Calculated properties

In the lab, LiNO3 (R-3c) shows a = 4.692, c = 15.206 Å (calcite type (NaNO3 structure), hexagonal cell, 293 K). HSE06 predicts that LiNO3 (R-3c) has a lattice constant a of 4.697 Å and a lattice constant c of 15.270 Å. PBE0 gives SrMn2As2 (P-3m1) (remark: in its own antiferromagnetic order) a net moment of 0.00 μB per atom.